DFT results

When Ge on Si's site near the interface of SiO2 on the polar faces of 4H-SiC (1.4 Å into the 4H-SiC from interface 2, the C face, (000-1), of 4H-SiC against SiO2, at a site bonded to 4 C) is calculated with DFT-HSE06 (remark: one site in one model), the net magnetic moment (spin only) in charge state 0 is 0.00 Bohr magnetons, the shortest bond distance from the Ge atom, to a neighbouring C, charge state 0 is 1.943 Å and the q$_{IAO}$(Ge), charge state 0 is 0.90 e.